DFT results

crystal, system, method, remark, ground-state spin multiplicity
gaseous IrCl2Br, name: bromodichloroiridium, ωB97M-V//ωB97X-D3(BJ), -, 3
gaseous TaEt4, -, ωB97M-V//PBE0-D3(BJ), -, 2
gaseous Cu(NH2)2Cl, -, ωB97M-V//ωB97X-D3(BJ), spin-contaminated, 1
gaseous SiF(NMe2)2⁺, cation of: bis(dimethylamido)fluorosilicon, ωB97M-V//ωB97X-D3(BJ), -, 1
gaseous Ru(C2H4)(CO)4, -, ωB97M-V//PBE0-D3(BJ), -, 1
gaseous CoF(CO)2⁺, cation of: dicarbonylfluorocobalt, ωB97M-V//ωB97X-D3(BJ), -, 4
gaseous V(NEtMe)2⁻, anion of: bis(ethylmethylamido)vanadium, ωB97M-V//ωB97X-D3(BJ), -, 5
gaseous RuCp(SiH3)(CO)2, -, ωB97M-V//PBE0-D3(BJ), -, 1
gaseous AlCl(OSiMe3)⁺, "rearranged, cation of: chloro(trimethylsiloxo)aluminium", ωB97M-V//ωB97X-D3(BJ), -, 1
gaseous Rh(Me-amd)(cod)⁺, "cation of: (1,5-cyclooctadiene)(N,N'-dimethylacetamidinato)rhodium", ωB97M-V//ωB97X-D3(BJ), -, 2
gaseous Fe(CO)4(NH3)⁺, cation of: amminetetracarbonyliron, ωB97M-V//ωB97X-D3(BJ), -, 2
gaseous CoCp(CO)2⁺, cation of: dicarbonyl(cyclopentadienyl)cobalt, ωB97M-V//ωB97X-D3(BJ), -, 2
gaseous FeCp(NH2)⁺, cation of: amido(cyclopentadienyl)iron, ωB97M-V//ωB97X-D3(BJ), a structure keeps a stray imaginary mode, 4
gaseous MoOCl, name: chlorooxomolybdenum, ωB97M-V//ωB97X-D3(BJ), -, 4
gaseous PdMe2(tmeda), tmeda: tetramethylethylenediamine, ωB97M-V//PBE0-D3(BJ), -, 1
gaseous RhBr(CO), name: bromo(carbonyl)rhodium, ωB97M-V//ωB97X-D3(BJ), -, 3